Simulation summary

According to LDA, rock salt ZnO with Sr on 4.17% of the cation sites (stress-free, one quasi-random Zn46Sr2O48 cell) (remark: the same calculation in r2SCAN+rVV10 missed its lab check) has an energy relative to the wurtzite phase of 215.4 meV per formula unit.

At the r2SCAN+rVV10 level, halite-type Al0.67Sc0.33N with yttrium replacing 16.7% of the host cations (σ = 0, single SQS configuration, Al24Sc16Y8N48) (remark: this method missed its lab check) shows an energy relative to the wurtzite phase of 95.3 meV per formula unit.

At the HSE06 on r2SCAN+rVV10 geometries level, zincblende Ga0.75Sc0.25N with 12.5% In cation substitution (σ = 0, single SQS configuration, Ga30Sc12In6N48) (remark: not checked against measurements) shows an energy relative to the wurtzite phase of 55.0 meV per formula unit.

At the r2SCAN+rVV10 level, layered hexagonal Al0.83Sc0.17N held planar, containing substitutional oxygen on 6.25% of anion sites compensated by vacancies on 2.08% of cation sites (σ = 0, single SQS configuration, Al39Sc8N45O3) (remark: not checked against measurements) shows an energy relative to the wurtzite phase of 134.9 meV per formula unit.

At the HSE06 on r2SCAN+rVV10 geometries level, halite-type GaN with erbium replacing 25% of the host cations (σ = 0, single SQS configuration, Ga36Er12N48) (remark: the same calculation in r2SCAN+rVV10 missed its lab check) shows an energy relative to the wurtzite phase of 587.0 meV per formula unit.

According to r²SCAN, GaN:Ge with compensating cation vacancies, layered hexagonal with the layers fixed flat, cation-site fractions 18.8% Ge and 6.25% vacant (σ = 0, single SQS configuration, Ga36Ge9N48) (remark: not checked against measurements) has an energy relative to the wurtzite phase of 403.4 meV per formula unit.

At the LDA level, halite-type GaN with indium replacing 25% of the host cations (σ = 0, single SQS configuration, Ga36In12N48) (remark: the same calculation in r2SCAN+rVV10 missed its lab check) shows an energy relative to the wurtzite phase of 772.7 meV per formula unit.

According to PBEsol, zinc and titanium co-doped AlN, rocksalt phase, at 4.17% and 4.17% of the cation sites, respectively (σ = 0, single SQS configuration, Al44Zn2Ti2N48) (remark: the same calculation in r2SCAN+rVV10 missed its lab check) has an energy relative to the wurtzite phase of 210.6 meV per formula unit.

According to LDA, rock-salt Al0.75Sc0.25N with 12.5% Hf substitution and 4.17% compensating cation vacancies (both per cation site) (σ = 0, single SQS configuration, Al28Sc12Hf6N48) (remark: the same calculation in r2SCAN+rVV10 missed its lab check) has an energy relative to the wurtzite phase of -30.3 meV per formula unit.

According to r2SCAN+rVV10, magnesium-substituted bulk Al0.67Sc0.33N in the graphite-like hexagonal phase (sheets held planar, 12.5% of cations substituted, compensated by removing 4.17% of the nitrogen) (σ = 0, single SQS configuration, Al26Sc16Mg6N46) (remark: not checked against measurements) has an energy relative to the wurtzite phase of 12.3 meV per formula unit.

At the r2SCAN+rVV10 level, layered hexagonal (held flat) Al0.67Sc0.33N with Zn on 12.5% of the cation sites and compensating vacancies on 4.17% of the N sites (stress-free, one quasi-random Al26Sc16Zn6N46 cell) (remark: not checked against measurements) shows an energy relative to the wurtzite phase of 42.1 meV per formula unit.

According to HSE06 on r2SCAN+rVV10 geometries, zb-Al0.75Sc0.25N:O (6.25% of anion sites) with compensating cation vacancies (2.08% of cation sites) (σ = 0, single SQS configuration, Al35Sc12N45O3) (remark: not checked against measurements) has an energy relative to the wurtzite phase of 121.1 meV per formula unit.

At the PBEsol level, layered hexagonal (held flat) GaN with Mg on 4.17% of the cation sites and Zr on 4.17% of the cation sites (stress-free, one quasi-random Ga44Mg2Zr2N48 cell) (remark: not checked against measurements) shows an energy relative to the wurtzite phase of 393.5 meV per formula unit.

At the PBEsol level, zincblende Al0.75Sc0.25N with 8.33% Lu cation substitution (σ = 0, single SQS configuration, Al32Sc12Lu4N48) (remark: not checked against measurements) shows an energy relative to the wurtzite phase of 111.2 meV per formula unit.

According to LDA, zinc blende Ga0.75Sc0.25N with B on 16.7% of the cation sites (stress-free, one quasi-random Ga28Sc12B8N48 cell) (remark: not checked against measurements) has an energy relative to the wurtzite phase of 33.9 meV per formula unit.

According to r2SCAN+rVV10, NaCl-type Al0.67Sc0.33N with magnesium substituting for 6.25% of the cations and charge-balancing vacancies at 2.08% of the nitrogen positions (σ = 0, single SQS configuration, Al29Sc16Mg3N47) (remark: this method missed its lab check) has an energy relative to the wurtzite phase of 56.2 meV per formula unit.

According to LDA, calcium and titanium co-doped GaN, rocksalt phase, at 12.5% and 12.5% of the cation sites, respectively (σ = 0, single SQS configuration, Ga36Ca6Ti6N48) (remark: the same calculation in r2SCAN+rVV10 missed its lab check) has an energy relative to the wurtzite phase of 473.4 meV per formula unit.

According to r²SCAN, zinc blende AlN co-doped with 8.33% Mg and 8.33% Ti on the cation sites (σ = 0, single SQS configuration, Al40Mg4Ti4N48) (remark: not checked against measurements) has an energy relative to the wurtzite phase of 43.5 meV per formula unit.

At the r²SCAN level, magnesium and tantalum co-doped GaN, rocksalt phase, at 25% and 12.5% of the cation sites, respectively (σ = 0, single SQS configuration, Ga30Mg12Ta6N48) (remark: the same calculation in r2SCAN+rVV10 missed its lab check) shows an energy relative to the wurtzite phase of 426.5 meV per formula unit.

According to LDA, B3 (zinc blende) GaN containing 18.8 at.% substitutional Be (cation-site basis) and 6.25% compensating V_N (N-site basis) (σ = 0, single SQS configuration, Ga39Be9N45) (remark: not checked against measurements) has an energy relative to the wurtzite phase of 41.6 meV per formula unit.

At the HSE06 on r2SCAN+rVV10 geometries level, zincblende GaN with 4.17% Sc cation substitution (σ = 0, single SQS configuration, Ga46Sc2N48) (remark: not checked against measurements) shows an energy relative to the wurtzite phase of 23.4 meV per formula unit.

According to HSE06 on r2SCAN+rVV10 geometries, halite-type GaN with scandium replacing 33.3% of the host cations (σ = 0, single SQS configuration, Ga32Sc16N48) (remark: the same calculation in r2SCAN+rVV10 missed its lab check) has an energy relative to the wurtzite phase of 415.4 meV per formula unit.

According to r2SCAN+rVV10, layered hexagonal phase of Al0.67Sc0.33N with a gadolinium cation fraction of 8.33%, constrained to stay flat (σ = 0, single SQS configuration, Al28Sc16Gd4N48) (remark: not checked against measurements) has an energy relative to the wurtzite phase of 105.7 meV per formula unit.

According to HSE06 on r2SCAN+rVV10 geometries, rock salt AlN with Sc on 50% of the cation sites (stress-free, one quasi-random Al24Sc24N48 cell) (remark: the same calculation in r2SCAN+rVV10 missed its lab check) has an energy relative to the wurtzite phase of -82.9 meV per formula unit.

According to LDA, rock salt AlN with Lu on 8.33% of the cation sites (stress-free, one quasi-random Al44Lu4N48 cell) (remark: the same calculation in r2SCAN+rVV10 missed its lab check) has an energy relative to the wurtzite phase of 200.8 meV per formula unit.

According to HSE06 on r2SCAN+rVV10 geometries, layered hexagonal (held flat) GaN with Ca on 16.7% of the cation sites and Ti on 16.7% of the cation sites (stress-free, one quasi-random Ga32Ca8Ti8N48 cell) (remark: not checked against measurements) has an energy relative to the wurtzite phase of 284.6 meV per formula unit.

According to HSE06 on r2SCAN+rVV10 geometries, zinc blende GaN with Mg on 8.33% of the cation sites and Zr on 8.33% of the cation sites (stress-free, one quasi-random Ga40Mg4Zr4N48 cell) (remark: not checked against measurements) has an energy relative to the wurtzite phase of 25.1 meV per formula unit.

According to HSE06 on r2SCAN+rVV10 geometries, layered hexagonal phase of Ga0.75Sc0.25N with an indium cation fraction of 4.17%, constrained to stay flat (σ = 0, single SQS configuration, Ga34Sc12In2N48) (remark: not checked against measurements) has an energy relative to the wurtzite phase of 275.0 meV per formula unit.

At the r2SCAN+rVV10 level, calcium and tantalum co-doped AlN, rocksalt phase, at 25% and 12.5% of the cation sites, respectively (σ = 0, single SQS configuration, Al30Ca12Ta6N48) (remark: this method missed its lab check) shows an energy relative to the wurtzite phase of 179.1 meV per formula unit.

According to r2SCAN+rVV10, halite-type Al0.67Sc0.33N with lanthanum replacing 8.33% of the host cations (σ = 0, single SQS configuration, Al28Sc16La4N48) (remark: this method missed its lab check) has an energy relative to the wurtzite phase of 220.8 meV per formula unit.

According to r2SCAN+rVV10, zincblende Al0.83Sc0.17N with 33.3% Ga cation substitution (σ = 0, single SQS configuration, Al24Ga16Sc8N48) (remark: not checked against measurements) has an energy relative to the wurtzite phase of 57.1 meV per formula unit.

At the LDA level, zinc blende Al0.67Sc0.33N with Ti on 6.25% of the cation sites and compensating vacancies on 2.08% of the cation sites (stress-free, one quasi-random Al28Sc16Ti3N48 cell) (remark: not checked against measurements) shows an energy relative to the wurtzite phase of 133.1 meV per formula unit.